{"compound": "otherwise clean AlSb(110) surface", "system": "reaction H2(g) + Cl* → H* + HCl(g) (exchange with a surface group; the molecule's H atom bonds to the surface group's Cl atom, and the rest of the molecule stays on the surface) at a surface Al atom, adjacent Sb-H group, surface supercell of 1.61 nm²", "method": "rev-vdW-DF2//r2SCAN+rVV10", "remark": "not checked against measurements", "activation barrier relative to the start of the reaction pathway [eV]": 1.71, "apparent activation energy (TS relative to the separated reactants) [eV]": 1.63, "overall reaction barrier, maximum energy rise from any state to a subsequent state, including product desorption [eV]": 1.71}
{"compound": "cubic Y2O3", "space_group": "Ia-3", "system": "N on O's site next to Si on Y's site, charge +3, C1 symmetry, local vibrational mode: the 5th highest of 5, shared by the defect's Si and N", "method": "DFT-r2SCAN", "remark": "its lab check passed, but had no case like this", "vibrational frequency in the harmonic approximation [cm-1]": 748, "ν̃_harm (¹⁴N → ¹⁵N at the defect's N) [cm-1]": 732, "harmonic wavenumber for ²⁸Si → ³⁰Si isotopic substitution at the Si atom of the defect [cm-1]": 744}
{"compound": "Re", "space_group": "P63/mmc", "system": "La solute atom at an Re lattice site near the I2 SF on (0001)", "method": "DFT-r2SCAN", "Bader charge on La at the site closest to the fault plane [e]": 0.94, "dNN(La), site closest to fault plane [Å]": 2.921, "QTAIM charge of La at a site remote from the fault [e]": 0.79, "nearest-neighbor distance of La far from the fault [Å]": 2.877, "relaxation volume Ω_rel in the bulk-like region distant from the fault [Å3]": 11.6}
{"compound": "CHOH adsorbed on Mo(321) precovered with 3.0 (CH3)3CN per nm²", "system": "1.67 nm² cell", "method": "rev-vdW-DF2", "remark": "the layer rearranges into a lower form than its reference; the search may have missed a lower arrangement of the layer", "minimum bond length from adsorbed-species carbon to surface molybdenum [Å]": 2.14, "minimum bond length from adsorbed-species hydrogen to surface molybdenum [Å]": 1.91, "minimum bond length from adsorbed-species oxygen to surface molybdenum [Å]": 2.36, "C-H bond length of the adsorbed species [Å]": 1.27, "C-O bond length of the adsorbed species [Å]": 1.47, "O-H bond length of the adsorbed species [Å]": 0.98}
{"compound": "PtAl2", "space_group": "Fm-3m", "system": "free-standing 1.14 nm diameter [110] nanowire, 25 atoms per repeat, as Al16Pt9", "method": "DFT-r2SCAN", "Fermi-level DOS per atom [states/(eV atom)]": 0.638}
{"compound": "reaction Ir(C2H4)2(acac)* → Ir(CH3C(O)CC(CH3)O)(C2H4)2* + H* on Ir(111) precovered with 5.0 C2H5 per nm²", "system": "1.61 nm² cell, acac: acetylacetonate", "method": "RPBE//rev-vdW-DF2", "remark": "the barrier may be far too high, as the top wasn't joined to the reactant; any barrier to entering the layer is left out; no saddle, as the path falls straight to the products", "Ea,app along the proposed path (gas-phase reactant as reference) [eV]": 6.07}
{"compound": "isolated Bi adatom at the B-type step (triangular microfacet) on Cu(111)", "method": "transition-state theory on r2SCAN+rVV10", "remark": "this method missed its lab check on barriers", "jump rate per path over the step edge to the lower terrace at 25 °C [s⁻¹]": 11, "jump rate per path over the step edge to the lower terrace at 100 °C [s⁻¹]": 1600, "jump rate per path over the step edge to the lower terrace at 250 °C [s⁻¹]": 460000, "jump rate per path over the step edge to the lower terrace at 400 °C [s⁻¹]": 1.1e+07}
{"compound": "aqueous reaction SiF3-N(SiH3)2 + F⁻ (Si–N cleavage, SiN_x cluster model)", "system": "etchant 1 mol dm⁻³, 1 additional explicit solvent water, associative mechanism", "method": "ωB97M-V/SMD//B3LYP-D4", "remark": "this method missed its lab check; in ωB97M-V/SMD it lies below a neighboring minimum, so is no barrier from that side; with so few waters the separated reactants lie too high, so the etchant seems too reactive", "ΔG of TS1 for Si-F bond formation at 25 °C with respect to the separate reactants [kJ mol⁻¹]": 29.8}
{"compound": "amorphous In-Ga-Zn-O (In:Ga:Zn = 1:4:1)", "system": "O atom (bonded to 1 In and 3 Ga; 2.76 Å from the defect) at an O vacancy holding one H (charge +1; as H on metal; the missing O was bonded to 3 Ga and 1 Zn; nearest metals Ga at 1.8 Å, Ga at 2.0 Å, Ga at 2.4 Å, Zn at 2.6 Å and Ga at 3.6 Å)", "method": "DFT-r2SCAN", "remark": "not checked against measurements; a learned potential made the glass; without the cell's charged background, about 0.2 eV higher per unit of positive charge; with the core hole its sign may differ", "initial-state O 1s core-level shift (CLS) from the mean O binding energy in the defect-free film [eV]": -0.04, "initial-state oxygen 1s core-electron binding energy minus that of the same atom without the defect [eV]": 0.07}
{"compound": "amorphous In-Zn oxide (In:Zn = 1:2)", "system": "O atom (bonded to 2 In and 2 Zn at 1.98 to 2.35 Å), defect-free, quenched sample 3", "method": "LAK on r2SCAN geometries", "remark": "such values missed their lab check; a learned potential made the glass", "oxygen-17 quadrupolar coupling C_Q [MHz]": 2.39}
{"compound": "zinc-blende ZnSe", "system": "H interstitial (H_i), q = +1, n_def = 1 × 10²⁰ cm⁻³, no scattering by free carriers", "method": "PBEsol (partly with r2SCAN force constants) + T-matrix and Boltzmann transport", "remark": "the same calculation in r2SCAN missed its lab check on dopants that give free carriers; the defect's scattering is probably a little low; rough, as an atom is too loosely held to be harmonic", "κph at T = 200 K [W/m-K]": 13.5, "κph at T = 400 K [W/m-K]": 7.70, "κph at T = 600 K [W/m-K]": 5.31}
{"compound": "Mo on the Cu site at the (112)[1-10] symmetric tilt grain boundary in θ-CuAl2", "system": "Γ = 1/0.83 atoms/nm²", "method": "DFT-r2SCAN", "remark": "not checked against measurements", "energy change on moving the solute from a substitutional site in bulk CuAl2 to the most stable segregation site [eV]": -1.16}
{"compound": "Co", "space_group": "Fm-3m", "system": "sheared along [-1-12] on (111), cell otherwise free to relax", "method": "DFT-PBEsol", "remark": "past the first instability in PBEsol", "shear stress based on instantaneous area at a shear strain γ of 17.5% [GPa]": 17.4, "shear stress based on instantaneous area at a shear strain γ of 21% [GPa]": 19.4, "shear stress based on instantaneous area at a shear strain γ of 24.5% [GPa]": 19.6, "shear stress based on instantaneous area at a shear strain γ of 28% [GPa]": 19.3, "shear stress based on instantaneous area at a shear strain γ of 31.5% [GPa]": 19.1}
{"compound": "amorphous In-Ga-Zn-O (In:Ga:Zn = 10:1:1)", "system": "In atom (bonded to 6 O; to 5 O without the defect; 3.16 Å from the defect) at interstitial H (charge -1; as a hydroxyl; nearest metals Ga at 2.7 Å, Zn at 2.7 Å, In at 2.8 Å, In at 3.0 Å and In at 3.2 Å)", "method": "HSE06 on r2SCAN geometries", "remark": "such values missed their lab check, which had only other elements; a learned potential made the glass; it may ionize in a larger cell; metals trap two of the electrons, and in HSE06 such forms are almost never as stable as charge +1; includes a lasting rearrangement of the glass", "C_Q(¹¹⁵In) [MHz]": 233}
{"compound": "the reaction Ta((CH3)3CN)(N(CH3)2)* → Ta(N(CH3)2)* + (CH3)3CN* on Al-terminated Al3Ta(110) precovered with 17.2 Al per nm²", "system": "1.4 nm² cell", "method": "optB88-vdW//rev-vdW-DF2", "remark": "the same calculation in rev-vdW-DF2 missed its lab check on clean surfaces' barriers; the barrier may be too high, as the path starts above the reactants' lowest state; the saddle has no imaginary mode on a rigid slab; the surface itself rearranges; a lower path, on which other bonds change too, may exist", "TS energy shift, covered minus clean surface, gas-referenced [eV]": -0.39}
{"compound": "a single Cu adatom on Ag(111) under 3% of biaxial tension", "method": "DFT-PBEsol", "remark": "not checked against measurements", "surface migration energy by the hopping mechanism, easiest direction [eV]": 0.088}
{"compound": "bixbyite In2O3", "space_group": "Ia-3", "system": "Mg on In's site next to N on O's site, in its lowest form at each charge", "method": "DD-r2SCAN", "remark": "the pair may not be bound; its two charges lie on unlike sites or axes; not checked against measurements", "(+1/-1) defect level above the top of the valence band [eV]": 2.73, "pressure derivative of the (+1/-1) level position above the valence-band maximum [meV/GPa]": -1, "∂(E_CBM − ε(+1/-1))/∂P [meV/GPa]": 36}
{"compound": "Ga_Hf near the a-HfO2/a-InGaZnO4 interface", "system": "2.0 Å into the amorphous HfO2 from interface 2, at a site bonded to 6 O, Fermi level at the VBM of amorphous InGaZnO4, against α-Ga and hcp Hf", "method": "HISS", "remark": "one site in one model; not converged with the cell's size; a hybrid's energy for a metal is a doubtful reference; not checked against measurements", "formation energy of the +1 charge state [eV]": 4.95}
{"compound": "indium zinc oxide (amorphous, 1 In per 5 Zn)", "system": "O atom (bonded to 1 In and 2 Zn; 3.75 Å from the defect) at an O vacancy (charge +2; the missing O was bonded to 4 Zn; nearest metals Zn at 2.0 Å, Zn at 2.1 Å, Zn at 2.3 Å, Zn at 2.5 Å and Zn at 3.3 Å)", "method": "HSE06 on r2SCAN geometries", "remark": "such values missed their lab check; a learned potential made the glass; includes a lasting rearrangement of the glass", "oxygen-17 quadrupolar coupling C_Q [MHz]": 4.43}
{"compound": "NbOI2-structured NbOI2 in the monolayer limit", "system": "ε_biaxial = +4%, optimised from a polar initial guess", "method": "DFT-r2SCAN", "remark": "not checked against measurements", "calculated energy gap [eV]": 1.41}
{"compound": "layered hexagonal (held flat) Al0.75Sc0.25N with O on 6.25% of the anion sites and compensating vacancies on 2.08% of the cation sites", "system": "clamped to the wurtzite phase's (0001) plane at 0% biaxial strain, one quasi-random Al35Sc12N45O3 cell", "method": "DFT-r2SCAN", "remark": "not checked against measurements", "lattice constant a [Å]": 3.225, "lattice constant c [Å]": 4.481}
{"compound": "WSi2", "space_group": "I4/mmm", "system": "V_W-V_Si divacancy", "method": "RPBE", "remark": "the same calculation in r2SCAN missed its lab check on diffusion in compounds; a lower path may exist; uses lower magnetic states in which it wasn't relaxed; may not be converged with the cell's size", "activation energy for diffusion in the basal plane (formation + migration), stoichiometric crystal at 300 °C [eV]": 6.98, "Q∥c (formation plus migration), stoichiometric crystal at 300 °C [eV]": 8.37}
{"compound": "InGaZnO4", "space_group": "P2/m", "system": "N–N complex (NO–NO), Ga and Zn ordered in rows, charge +1, spin 1/2, on the O site with 2 Ga and 2 Zn at a mean 1.99 Å and the O site with 2 Ga and 2 Zn at a mean 1.99 Å, about C2h symmetry, nucleus: Ga with 3 O at 1.80 to 1.87 Å and 1 N at 1.85 Å, 1.85 Å from the atom with the most spin, mean of 2 alike", "method": "PBEsol on HSE06 geometries", "remark": "the isotropic part lacks core polarization", "⁶⁹Ga isotropic hyperfine coupling [MHz]": -51.7, "axial hyperfine coupling constant b of ⁶⁹Ga (with A∥ = a + 2b) [MHz]": 2.11}
{"compound": "monoclinic ZrO2", "space_group": "P21/c", "system": "Ge–vacancy complex (GeZr–VO), charge -1, spin 1/2, on the O site with 3 Zr at a mean 2.09 Å, about C1 symmetry, nucleus: Zr with 6 O at 2.03 to 2.19 Å, 3.5 Å from the atom with the most spin", "method": "r2SCAN on HSE06 geometries", "remark": "the isotropic part is numerically unsure by about 3 MHz; the isotropic part lacks core polarization; in a test radical the isotropic part was over 25% off the all-electron value", "isotropic hyperfine parameter a for zirconium-91 [MHz]": -23.5}